Q: What does rev-vdW-DF2//r2SCAN+rVV10 give for the reaction MoO2Cl* → MoO2* + Cl* (further dissociation; following MoO2Cl2 → MoO2Cl* + Cl*; the grafted Mo is bonded to four Co of the surface) on unpassivated Co(0001) surface (cell cross-section 0.84 nm² parallel to the surface) (remark: not checked against measurements)?
A: The energy of reaction is 0.62 eV.

Task: estimate the DFT (r2SCAN) result for Si3Ge (P-4m2) with As on 1.56% of the Ge sites (1.9×10²⁰ cm⁻³) (ordered alloy, periodic array of neutral dopants, at the undoped r2SCAN lattice, no spin-orbit coupling) (remark: the same calculation in HSE06 missed its lab check).
Answer: computed band gap change of the undoped host at the same electron concentration in a jellium background 0.001 eV

Task: estimate the r2SCAN ΔSCF on r2SCAN+rVV10 geometries result for an O atom (in CH3O; bonded to C, and to Si of the surface) of reacted SiPh(OMe)3 (split into C8H11O2Si (on O) and CH3O (on Si)) on dried amorphous SiO2, with strained, exposed Si and 1.4 free OH per nm² (coverage 0.69 per nm²) (remark: not checked against measurements; one small patch, and a learned potential made the glass; the surface is metastable, as it has a lower form; other products may be lower).
Answer: core-level O 1s binding-energy shift (relative to O bonded to C and Si in gaseous SiPh(OMe)3) -0.32 eV, initial-state part of the O 1s shift (relative to O bonded to C and Si in gaseous SiPh(OMe)3) 0.30 eV and final-state (screening) part of the O 1s shift (relative to O bonded to C and Si in gaseous SiPh(OMe)3) -0.62 eV

Task: estimate the ωB97M-V/SMD//B3LYP-D4 with no outer waters result for aqueous [Cu(CHO2)(H2O)5]⁺ (octahedral, doublet, ligand bound by 1 carboxyl O; ligand, in any protonation state: formate).
Answer: intrinsic atomic orbital partial charge on copper 1.44 e, IAO fragment charge of the CHO2 ligand -0.71 e, IAO group charge averaged over the water ligands 0.06 e, partial charge on the most positive H atom from intrinsic atomic orbital analysis 0.439 e and net spin population (α − β) on Cu 0.79

Q: What does RPBE//rev-vdW-DF2 give for the reaction MoCp(CO)2(NO)(g) + 3 HCOOH(g) → Mo(s) + HCN(g) + 9 CO(g) + 5 H2(g) (remark: this method missed its lab check, putting depositions too far uphill)?
A: The ZPE-uncorrected reaction energy (electronic energies only) is 8.77 eV, the ΔrG at 200 °C, pi = 1 bar for every gas is -0.23 eV, the ΔrG at 300 °C, pi = 1 bar for every gas is -1.79 eV and the ΔrG at 400 °C, pi = 1 bar for every gas is -3.35 eV.

Q: What does harmonic transition-state theory on RPBE//rev-vdW-DF2 give for Ta(CH3)3(NH3)Cl2* → Ta(CH3)2(NH3)Cl2* + CH3* on the N-terminated ε-TaN(10-11) surface (remark: the barrier may be far too high, as the path may not begin at the reactant's lowest pose)?
A: The log10 of the forward rate constant in s⁻¹ at 200 °C is 7.7, the log10 of the forward rate constant in s⁻¹ at 300 °C is 8.8, the log10 of the forward rate constant in s⁻¹ at 400 °C is 9.5 and the log10 kb (s⁻¹ per site, unit coverages) at 300 °C is -8.0.

Q: What does DFT (r2SCAN) give for an H atom (neighbours Ga at 1.60 Å (which has 3 O), In at 2.23 Å (4 O); nearest O at 2.79 and 2.89 Å) at an O vacancy holding one H (charge -1; as H on metal; the missing O was bonded to 2 In and 1 Ga; nearest metals Ga at 1.8 Å, In at 2.2 Å, Zn at 2.7 Å, Ga at 3.0 Å and In at 3.2 Å) in low-density a-InGaZnO4 model with ρ = 4.75 g·cm⁻³ (remark: such values missed their lab check, which had only other elements; a learned potential made the glass; it may ionize in a larger cell; metals trap two of the electrons, and in HSE06 such forms are almost never as stable as charge +1)?
A: The ²H QCC (C_Q) is 0.076 MHz and the quadrupole asymmetry parameter η is 0.10.

Q: What does ωB97M-V//ωB97X-D3(BJ) give for the gas-phase dissociation Mo(NCMe)2⁺ → Mo(NCMe)⁺ (rearranged) + MeCN (NCMe: acetonitrile) (remark: not checked against measurements)?
A: The dissociation energy at 0 K is 2.00 eV.

Q: What does DFT (r2SCAN) give for Pt hopping between interstitial positions in ordered Hf0.5Zr0.5O2 [Pc] (an ordered alloy, path: the lowest for long-range travel along one line, charge 0) (remark: not checked against measurements)?
A: The E_mig is 0.87 eV.

Task: estimate the r2SCAN-D4//ωB97X-D3(BJ) result for SnCl(NH2)⁻ formation through loss of neutral NH2 in DEA to gaseous SnCl(NH2)2 (remark: not checked against measurements).
Answer: thermochemical threshold at 0 K 0.32 eV

Q: What does HSE06 on r2SCAN geometries give for an In atom (bonded to 5 O; 3.76 Å from the defect) at interstitial H (charge -1; as H on metal; nearest metals In at 1.8 Å, In at 2.1 Å, Zn at 2.5 Å, Ga at 2.5 Å and Zn at 3.2 Å) in amorphous In-Ga-Zn oxide (In:Ga:Zn = 4:2:3) (remark: such values missed their lab check, which had only other elements; a learned potential made the glass; usually not the lowest form at this charge)?
A: The ¹¹⁵In C_Q is 162 MHz.

Q: What does optB88-vdW//rev-vdW-DF2 give for SiCl2I* on Si-terminated CoSi2(111) (remark: the same calculation in rev-vdW-DF2 missed its lab check)?
A: The formation energy referenced to gas-phase HCl, SiH4, HI and H2 is -3.52 eV.

Task: estimate the RPBE ΔSCF on r2SCAN+rVV10 geometries result for a surface Cu atom (bonded to 9 Cu, and to Al and Cl of the adsorbate; 0.1 Å above the adsorbate-free surface's top heavy atom) beside reacted Al2Cl6 (split into Al2Cl5 (on Cu) and Cl (on Cu)) on Cu(111) (clean surface) (adsorbate coverage of 1.14 per nm²) (remark: its lab check passed, but had no case like this; other products may be lower).
Answer: Cu 2p3/2 BE (vs. EF, one-point calibration to experiment) 932.72 eV and Cu 2p3/2 core-level shift with respect to the substrate line -0.09 eV

Q: What does hybrid DFT (HSE06) give for Al-site Fe in α-Al2O3 [R-3c] (charge 0, spin 5/2, about C3 symmetry, nucleus: Al with 6 O at 1.84 to 1.97 Å, 3.22 Å from the atom with the most spin, mean of 3 alike) (remark: the isotropic part lacks core polarization)?
A: The smallest-magnitude principal value of the ²⁷Al hyperfine tensor is 0.14 MHz, the ²⁷Al principal hyperfine constant Aii (middle in magnitude) is 0.33 MHz and the ²⁷Al principal hyperfine constant Aii (largest in magnitude) is 2.13 MHz.

Q: What does scalar-relativistic Hartree-Fock give for an isolated Ne⁰–Zn⁰ atom pair (state: lowest found, energy reference: free atoms) (remark: not checked against measurements)?
A: The V(r = 0.15 Å) is 10104.5 eV, the V(r = 0.2 Å) is 5761.9 eV, the V(r = 0.25 Å) is 3659.2 eV, the V(r = 0.3 Å) is 2440.2 eV, the V(r = 0.35 Å) is 1639.1 eV and the V(r = 0.4 Å) is 1132.8 eV.

Task: estimate the B3LYP-D4/C-PCM result for the third intermediate in the aqueous cleavage of the Ge-Ge bond of GeF3-GeH3 (a cluster model of germanium) by F⁻ (3 further explicit waters, etchant at 1 mol/L, associative path; at this point: with the bond broken and a new group on the center).
Answer: Ge–Ge(leaving group) distance 4.471 angstrom, new-bond length d(Ge–O) 1.784 angstrom and angle subtended at the central atom by the added group and the leaving group 39 degrees